Simulation summary

SevenNet-0 (machine-learned potential) predicts that indium(III) telluride [P2_1/m, No. 11] (using the Sc2Te3 cell parameters) (remark: without LO-TO splitting) has a top zone-centre optical mode of 131 cm⁻¹.